[PBEsol + non-self-consistent spin-orbit coupling on rescaled r2SCAN geometries] NZr (Fm-3m), freestanding (100) thin film (t = 1.15 nm), 5-layer slab: g(E_F), electronic density of states per atom at the Fermi level = 0.328 states/(eV atom)
[PBEsol] CoSi2 (Fm-3m), Co lattice sites left vacant at random, Co-site fraction 36%, overall site fraction 12.1/100: g(E_F), electronic density of states per atom at the Fermi level = 0.28 states/(eV atom)
[RPBE on rescaled r2SCAN geometries] MoSi2 (I4/mmm), isolated [001] nanowire with a diameter of 0.77 nm, made, wire stoichiometry Mo9Si18, 27 atoms in the 1D unit cell: g(E_F), electronic density of states per atom at the Fermi level = 0.585 states/(eV atom)
[r2SCAN] Ir (Fm-3m), freestanding (110) thin film (t = 0.41 nm), 3-layer slab: g(E_F), electronic density of states per atom at the Fermi level = 1.63 states/(eV atom)
[PBEsol + non-self-consistent spin-orbit coupling on rescaled r2SCAN geometries] MoP (P-6m2), free-standing 0.56 nm thick (10-10) film, 4 atomic layers, unlike faces with the top one P-terminated: g(E_F), electronic density of states per atom at the Fermi level = 0.561 states/(eV atom)
[r2SCAN on rescaled PBEsol geometries] Co (P63/mmc), free-standing 1.06 nm thick (10-10) film, 10 atomic layers, both faces Co-terminated and cut 0.71 Å above the next layer: g(E_F), electronic density of states per atom at the Fermi level = 0.813 states/(eV atom)
[r2SCAN] Ru (P63/mmc), freestanding (0001) thin film (t = 2.99 nm), slab of 14 atomic layers, ordered N adlayer (7.9 atoms/nm²) on the top surface: DOS(E_F) normalised by the number of atoms in the conductor = 0.878 states/(eV atom)
[r2SCAN on PBEsol geometries] OsSi (Pm-3m), randomly distributed Os_Si substitutional defects, Si-site fraction 12%, overall site fraction 6.1/100 (remark: run without spin, though such a defect may be magnetic): g(E_F), electronic density of states per atom at the Fermi level = 0.28 states/(eV atom)
[RPBE on rescaled r2SCAN geometries] RhSi (P213), isolated [111] nanowire with a diameter of 0.64 nm, made, wire stoichiometry Rh10Si10, 20 atoms in the 1D unit cell: electronic DOS per atom at the Fermi energy (smearing applied, Fermi energy in the bandgap) = 0.187 states/(eV atom)
[PBEsol + non-self-consistent spin-orbit coupling on rescaled r2SCAN geometries] Os (P63/mmc), isolated [2-1-10] nanowire with a diameter of 0.96 nm, made, 14 atoms per period (remark: functionals differ widely on its moments): g(E_F), electronic density of states per atom at the Fermi level = 1.01 states/(eV atom)
[PBEsol on rescaled r2SCAN geometries] TaAs (I41md), free-standing 1.24 nm diameter [100] nanowire, 24 atoms per repeat, as Ta12As12 (remark: partly reconstructed from the ideal cut; its moments gain little, and may vanish with more k-points): g(E_F), electronic density of states per atom at the Fermi level = 0.723 states/(eV atom)
[r2SCAN on PBEsol geometries] Al3Ni (Pnma), atomic site-swapping disorder, degree of long-range order η = 0.75, 1 for perfect order, 0 for a random alloy: g(E_F), electronic density of states per atom at the Fermi level = 0.31 states/(eV atom), per-atom energy increase over the pristine crystal = 0.117 eV/atom
[r2SCAN on PBEsol geometries] Si2W (I4/mmm), randomly distributed Si_W substitutional defects, W-site fraction 10%, overall site fraction 3.2/100: g(E_F), electronic density of states per atom at the Fermi level = 0.20 states/(eV atom)
[PBEsol + non-self-consistent spin-orbit coupling] Pt (Fm-3m), free-standing 1.48 nm diameter [100] nanowire, 45 atoms per repeat: g(E_F), electronic density of states per atom at the Fermi level = 1.88 states/(eV atom)
[r2SCAN on PBEsol geometries] Al3Ti (I4/mmm), Ti lattice sites left vacant at random, D0₂₂ structure, 12.0 defects per 100 lattice sites, i.e. 48% of the Ti sublattice (remark: many defects may have changed form on relaxing; a cell changed shape, which a film might not allow): g(E_F), electronic density of states per atom at the Fermi level = 0.42 states/(eV atom)
[PBEsol on rescaled r2SCAN geometries] Al2Cu (I4/mcm), freestanding (110) thin film (t = 0.99 nm), 9 atomic planes, both surfaces truncated at the Al plane 1.35 Å above the next Al plane, ordered array of 4.9 O adatoms per nm² on the upper surface: DOS(E_F) normalised by the number of atoms in the conductor = 0.387 states/(eV atom)
[r2SCAN on PBEsol geometries] Ti (P63/mmc), H atoms dispersed at random in the lattice interstices, N_defects/N_sites = 3.1/100: g(E_F), electronic density of states per atom at the Fermi level = 0.85 states/(eV atom)
[r2SCAN on PBEsol geometries] Al2Sc (Fd-3m), randomly distributed Sc_Al substitutional defects, Al-site fraction 9%, overall site fraction 5.9/100: g(E_F), electronic density of states per atom at the Fermi level = 0.63 states/(eV atom)
[r2SCAN on PBEsol geometries] PtSi (Pnma), O atoms dispersed at random in the lattice interstices, N_defects/N_sites = 12.0/100 (remark: the perfect host distorts too; the lattice partly rebuilt itself on relaxing; a cell changed shape, which a film might not allow; not fully relaxed): g(E_F), electronic density of states per atom at the Fermi level = 0.23 states/(eV atom)
[PBEsol] amorphous phase of Ta45Al30C25, quenched from the melt (remark: some light atoms bonded to each other; a learned potential made the glass): total DOS per atom at the Fermi energy = 0.42 states/(eV atom)
[PBEsol on rescaled r2SCAN geometries] Cu (Fm-3m), isolated [110] nanowire with a diameter of 0.76 nm, made, 10 atoms per period: g(E_F), electronic density of states per atom at the Fermi level = 0.329 states/(eV atom)
[LDA on PBEsol geometries] Ti5Si3 (P63/mcm), randomly placed Ti vacancies, 6.2 per 100 lattice sites, or 10% of the Ti sites: g(E_F), electronic density of states per atom at the Fermi level = 0.64 states/(eV atom)
[RPBE on rescaled r2SCAN geometries] Rh (Fm-3m), freestanding (100) thin film (t = 0.38 nm), 2-layer slab (remark: functionals differ widely on its moments): g(E_F), electronic density of states per atom at the Fermi level = 2.01 states/(eV atom)
[PBEsol on rescaled r2SCAN geometries] AlIr (Pm-3m), freestanding (110) thin film (t = 2.33 nm), 11-layer slab: g(E_F), electronic density of states per atom at the Fermi level = 0.238 states/(eV atom)
[RPBE on rescaled r2SCAN geometries] Al3Sc (Pm-3m), freestanding (111) thin film (t = 1.18 nm), slab of 5 atomic layers, ordered F adlayer (3.5 atoms/nm²) on the top surface: DOS(E_F) normalised by the number of atoms in the conductor = 0.459 states/(eV atom)
[PBEsol] CW (P-6m2), C lattice sites left vacant at random, C-site fraction 24%, overall site fraction 11.8/100: g(E_F), electronic density of states per atom at the Fermi level = 0.39 states/(eV atom)
[LDA on PBEsol geometries] TaN (Fm-3m), randomly placed O atoms on N sites, 2.9 per 100 lattice sites, or 6% of the N sites (remark: the perfect host distorts too): g(E_F), electronic density of states per atom at the Fermi level = 0.34 states/(eV atom)
[PBEsol on rescaled r2SCAN geometries] Pd2Si (P-62m), freestanding (11-20) thin film (t = 0.65 nm), thickness: 10 atomic layers, non-equivalent faces, top termination: Pd, cut 0.44 Å above the next Pd layer: g(E_F), electronic density of states per atom at the Fermi level = 0.328 states/(eV atom)
[RPBE on rescaled PBEsol geometries] AlCo (Pm-3m), freestanding (110) thin film (t = 1.2 nm), slab of 6 atomic layers, ordered Cl adlayer (8.9 atoms/nm²) on the top surface: DOS(E_F) normalised by the number of atoms in the conductor = 0.471 states/(eV atom)
[PBEsol on rescaled r2SCAN geometries] RuSi (Pm-3m), freestanding (111) thin film (t = 1.77 nm), 21 atomic planes, top and bottom surfaces terminated by silicon: g(E_F), electronic density of states per atom at the Fermi level = 0.173 states/(eV atom)
[PBEsol on rescaled r2SCAN geometries] RuAl (Pm-3m), free-standing 0.78 nm thick (111) film, 9 atomic layers, both faces Al-terminated, with 6.5 H atoms/nm² adsorbed in an ordered layer on the top face: DOS(E_F) normalised by the number of atoms in the conductor = 0.596 states/(eV atom)
[PBEsol on rescaled r2SCAN geometries] AlRh (Pm-3m), freestanding (110) thin film (t = 2.95 nm), 14-layer slab: g(E_F), electronic density of states per atom at the Fermi level = 0.261 states/(eV atom)